First-principles data

Q: What does HSE06 give for Pd2AuCu2 (Cmcm, no. 63)?
A: The V/N is 14.3 Å³ per atom.

Task: estimate the r²SCAN result for HfMoSi (Pnma, no. 62).
Answer: a-axis length 6.932 Å, lattice parameter b 3.482 Å and c 8.172 Å

Task: estimate the EAM (force field) result for Ta2Pt (I4/mcm, no. 140).
Answer: bulk modulus B 195 GPa

Task: estimate the EAM (force field) result for CoAgAl2 (P-3m1, no. 164) (remark: doubtful: it relaxed to a cell whose proportions differ from the given one's by over 8%).
Answer: C44 28.54 GPa, Poisson's ratio (Hill) 0.346, v_L (polycrystal) 5.165 km s⁻¹, transverse sound velocity v_t of the polycrystalline aggregate 2.508 km s⁻¹ and elastic Debye temperature θ_D 337.2 K